Computed values

t-HfO2(100) slab, 7.1 Å thick film
functional: PBEsol
surface energy γ: 1.2 J/m^2